Crystal	Case	Functional	Remark	Result
CH3CHC adsorbed on Ir(111)	-	optB88-vdW//rev-vdW-DF2	the same calculation in rev-vdW-DF2 missed its lab check	ΔEf [CH4(g)/H2(g) reference] 1.82 eV
SiBrCl/Mo3Si(110) (Si-terminated)	-	rev-vdW-DF2	this method missed its lab check	formation energy relative to HCl(g), SiH4(g), HBr(g) and H2(g) -2.69 eV
vacant O site near the boundary between non-crystalline HfO2 and non-crystalline InGaZn4O7	4.0 Å into the amorphous InGaZn4O7 from interface 1, at a site bonded to 1 In + 3 Zn, Fermi level at the VBM of amorphous InGaZn4O7, against O2 molecules	HISS	one site in one model; not converged with the cell's size; not checked against measurements	E_form(q = 0) 3.62 eV
RuCl2(CO)* on N-precovered Ru(0001), 5.9 N nm⁻²	1.02 nm² cell	r2SCAN+rVV10//rev-vdW-DF2	the same calculation in rev-vdW-DF2 missed its lab check on clean surfaces; the layer rearranges into a higher form than its reference, and a lower one may exist	formation energy with Ru(s), CH4(g), H2O(g), HCl(g) and H2(g) as reference species 0.41 eV
N-doped amorphous In-Zn-O (one N_O, In:Zn = 2:1)	at an O site originally bonded to Zn at 2.09 Å, In at 2.15 Å, In at 2.17 Å, In at 2.21 Å, Fermi level at the conduction band minimum, against ½N2 and ½O2	hybrid DFT (HSE06)	a learned potential made the glass; not checked against measurements, and a related check on crystals missed; one site in one model	E_form, charge state +1 4.68 eV; E_form, charge state -1 4.28 eV
Al(CH3)/Al3Ta(110) (Al-terminated)	-	r2SCAN+rVV10//rev-vdW-DF2	the same calculation in rev-vdW-DF2 missed its lab check	formation energy, ΔE_form, using solid Al, CH4 gas and H2 gas as references 0.68 eV
atomic P adsorbed on Si-terminated C54-TiSi2(111)	-	r2SCAN+rVV10//rev-vdW-DF2	the same calculation in rev-vdW-DF2 missed its lab check	ΔEf [PH3(g)/H2(g) reference] -0.77 eV
lone rhodium atom adsorbed on the (110) plane of its own fcc crystal (Rh)	in a larger cell of 160 sites, ideal cut	DFT-PBEsol	not checked against measurements	formation energy, with the bulk as the reference state 0.68 eV
SiF2CH3* on mixed Ru/Si-terminated RuSi(110) (CsCl structure)	-	rev-vdW-DF2	this method missed its lab check	formation energy relative to CH4(g), SiH4(g), HF(g) and H2(g) -3.34 eV
molecule of N2 occupying an interstice in an amorphous oxide of Ga and Zn in the atomic ratio 5:1	at a site beside a void where it rests at charge 0 as an N2 molecule, with N bonded to no metal, and N bonded to Ga at 2.27 Å, Fermi level at the conduction band minimum, against N2 gas	hybrid DFT (HSE06)	a learned potential made the glass; not checked against measurements; without dispersion; one site in one model	E_form, charge state 0 1.24 eV
interstitial H near the interface of amorphous HfO2 on amorphous SiO2	0.8 Å into the amorphous SiO2 from interface 1, bonded to 1 O at charge +1, bonded to 1 Hf at charge -1, Fermi level at the VBM of amorphous HfO2, against H2 molecules	hybrid DFT (HSE06)	one site in one model; not checked against measurements	E_form(q = +1) -3.03 eV
MoHCp2 adsorbed on Mo(110)	-	r2SCAN+rVV10//rev-vdW-DF2	the same calculation in rev-vdW-DF2 missed its lab check	formation energy, ΔE_form, using solid Mo, CH4 gas and H2 gas as references 8.74 eV